Computed values

## ZrPbO4 (space group I-4m2)
AK13 results
ε∞ (isotropic average): 4.891
static refractive index n(0) averaged over directions: 2.212

## RuPdGa2 (space group P4/mmm)
MS1 results
V/N: 13.7 Å³/atom

## IrPt3Rh4 (space group R-3m)
r2SCAN results
theoretical density: 17.18 g/cm^3
average nearest-neighbor distance: 2.727 Å
a-axis lattice constant: 5.460 Å
c lattice constant: 13.36 Å
mean Ir–neighbor distance (12 nearest neighbors): 2.729 Å
mean Pt–neighbor distance (12 nearest neighbors): 2.729 Å

## Li3BiS4 (space group I-42m)
PBEsol results
orientationally averaged effective hole mass (harmonic average): 0.590 m0
polycrystalline shear modulus in the Voigt-Reuss-Hill approximation: 10.77 GPa
Young's modulus E in the Hill approximation: 28.86 GPa
elastic constant C11: 36.83 GPa
elastic constant C12: 25.95 GPa
elastic constant C13: 26.62 GPa

## Ag8Al (space group I4/mmm), +3% biaxial strain in the (110) plane
PBEsol results
V/N: 16.7 Å³/atom

## SiTiN2O (space group I4mm)
AM05 results
calculated E_gap: 1.80 eV

## NbW2C2N (space group Amm2)
LAK results
calculated E_gap: 0.00 eV

## MgTa2Ti (space group P4/mmm)
r2SCAN results
frequency of the lowest Γ-point optical mode (negative values denote imaginary frequencies): 66.18 cm^-1

## Hf2W3Pt (space group R-3m)
PBEsol results
remark: without LO-TO splitting
highest optical phonon frequency at Γ: 259 cm^-1

## Cs2BaPtO4 (space group I-4m2)
OFR2 results
calculated E_gap: 0.00 eV

## In2Ga5Sb7 (space group R3m)
r2SCAN results
remark: without LO-TO splitting
highest optical phonon frequency at Γ: 220 cm^-1

## Y3PdAl3Ge2 (space group P-62m)
PBEsol results
remark: without LO-TO splitting
highest optical phonon frequency at Γ: 328 cm^-1